Hole transport in ZnSiP [C2/m, no. 12] was studied in r2SCAN + SOC (remark: The undoped crystal's own electrons and holes change the coefficient by 10 μV/K or more up to 10¹⁹ per cm³ at 300 K, up to 10²⁰ at 600 K and up to 10²⁰ at 900 K, and the second set's often at heavier doping and lower temperature too. Those values, of which some even have their sign reversed, hang on the overlap, and on giving electrons and holes the same relaxation time. r2SCAN can close a real gap. HSE06 gives these bands a gap of 0.37 eV), where its Seebeck coefficient S at T = 300 K and doping concentration 1e+18 cm⁻³ equals -3 μV/K, its Seebeck coefficient S at T = 300 K and doping concentration 1e+19 cm⁻³ equals 69 μV/K and its Seebeck coefficient S at T = 300 K and doping concentration 1e+20 cm⁻³ equals 61 μV/K.
Conduction electrons in Sr2SiSe2S2 [P21/m, no. 11] was studied in HSE06 + SOC, where its Seebeck coefficient S at T = 300 K and doping concentration 1e+18 cm⁻³ equals -471 μV/K, its Seebeck coefficient S at T = 300 K and doping concentration 1e+19 cm⁻³ equals -276 μV/K, its Seebeck coefficient S at T = 300 K and doping concentration 1e+20 cm⁻³ equals -111 μV/K and its Seebeck coefficient S at T = 300 K and doping concentration 1e+21 cm⁻³ equals -38 μV/K.
Within r2SCAN + SOC, electrons in Hg2Cd2ZnTe5 [I-4m2] (remark: The undoped crystal's own electrons and holes change the coefficient by 10 μV/K or more up to 10¹⁸ per cm³ at 600 K and up to 10¹⁸ at 900 K, and the second set's often at heavier doping and lower temperature too. Those values hang on the gap, and on giving electrons and holes the same relaxation time. r2SCAN usually makes a gap too narrow. HSE06 gives these bands a gap of 0.60 eV) is found to have a Seebeck coefficient S at T = 300 K and doping concentration 1e+18 cm⁻³ of -119 μV/K and a Seebeck coefficient S at T = 300 K and doping concentration 1e+19 cm⁻³ of -43 μV/K.
Within HSE06 + SOC, hole transport in BaSr2Ti2O7 [I4/mmm, no. 139] is found to have a Seebeck coefficient S at T = 300 K and doping concentration 1e+18 cm⁻³ of 608 μV/K, a Seebeck coefficient S at T = 300 K and doping concentration 1e+19 cm⁻³ of 410 μV/K, a Seebeck coefficient S at T = 300 K and doping concentration 1e+20 cm⁻³ of 223 μV/K and a Seebeck coefficient S at T = 300 K and doping concentration 1e+21 cm⁻³ of 110 μV/K.
Hole transport in zinc metagermanate ilmenite was studied in r2SCAN + SOC, where its Seebeck coefficient S at T = 300 K and doping concentration 1e+18 cm⁻³ equals 797 μV/K, its Seebeck coefficient S at T = 300 K and doping concentration 1e+19 cm⁻³ equals 599 μV/K, its Seebeck coefficient S at T = 300 K and doping concentration 1e+20 cm⁻³ equals 402 μV/K and its Seebeck coefficient S at T = 300 K and doping concentration 1e+21 cm⁻³ equals 213 μV/K.
Within r2SCAN + SOC, hole transport in rubidium chloroplatinate (Rb2PtCl6) [Fm-3m, no. 225] is found to have a Seebeck coefficient S at T = 300 K and doping concentration 1e+18 cm⁻³ of 733 μV/K, a Seebeck coefficient S at T = 300 K and doping concentration 1e+19 cm⁻³ of 535 μV/K, a Seebeck coefficient S at T = 300 K and doping concentration 1e+20 cm⁻³ of 337 μV/K and a Seebeck coefficient S at T = 300 K and doping concentration 1e+21 cm⁻³ of 143 μV/K.
Conduction electrons in BiGaZrO5 [C2/c, no. 15] was studied in r2SCAN + SOC, where its Seebeck coefficient S at T = 300 K and doping concentration 1e+18 cm⁻³ equals -606 μV/K, its Seebeck coefficient S at T = 300 K and doping concentration 1e+19 cm⁻³ equals -409 μV/K, its Seebeck coefficient S at T = 300 K and doping concentration 1e+20 cm⁻³ equals -220 μV/K and its Seebeck coefficient S at T = 300 K and doping concentration 1e+21 cm⁻³ equals -74 μV/K.
Within r2SCAN + SOC, conduction electrons in BaAl2Te4 [Cccm, no. 66] is found to have a Seebeck coefficient S at T = 300 K and doping concentration 1e+18 cm⁻³ of -352 μV/K, a Seebeck coefficient S at T = 300 K and doping concentration 1e+19 cm⁻³ of -167 μV/K and a Seebeck coefficient S at T = 300 K and doping concentration 1e+20 cm⁻³ of -50 μV/K.